First-principles data

Task: estimate the DFT (r2SCAN) result for Os2MnCoSn8 [#89] (superlattice with 1/1 periodicity).
Answer: electronic DOS in a window of about ±0.4 eV centered on the Fermi energy 0.504 states/eV per atom, DOS spin polarization near EF -29.93 % and max. atomic spin moment ms 3.426 μB

Task: estimate the DFT (PBEsol) result for Hf2TaWSi2 [#11] (superlattice with 4/4 periodicity).
Answer: E_form -0.72 eV atom⁻¹

Task: estimate the mBEEF result for TiNi4 [#166].
Answer: calculated Eg 0.00 eV

Q: What does hybrid DFT (HSE06) give for Ti4Cu3Ni3 [Cmmm] (1 + 1 superlattice)?
A: The calculated Eg is 0.00 eV.

Q: What does MACE-MPA-0 (machine-learned potential) give for Cu4InSb [#216]?
A: The volume is 15.7 A^3/atom.

Q: What does DFT (PBEsol) give for MnCoFe2Al8 [#123] (superlattice with 2/2 periodicity)?
A: The magnetic moment is 0.11 μB per atom.

Task: estimate the DFT (r2SCAN) result for La2TeSO2 [Aem2] (2 + 2 superlattice).
Answer: volume 21.5 A^3/atom

Q: What does MVS give for GdLuO3 [#156] (superlattice with 1/1 periodicity)?
A: The CBM effective mass is 1.67 m₀.

Task: estimate the optB88-vdW result for Ag4SiGeS2Te4 [#8] (superlattice with 2/2 periodicity) (remark: doubtful: it includes the strain energy of another functional's geometry).
Answer: E_form -0.07 eV atom⁻¹

Q: What does MACE-MPA-0 (machine-learned potential) give for ZrNbFe [Pmmn] (2 + 2 superlattice)?
A: The volume is 17.0 A^3/atom.

Task: estimate the BEEF-vdW result for Co2ZrGe2 [#139].
Answer: electronic DOS in a window of about ±0.4 eV centered on the Fermi energy 0.711 states/eV per atom

Task: estimate the LAK result for Zr2Cu2SnSiP2 [#115].
Answer: calculated Eg 0.00 eV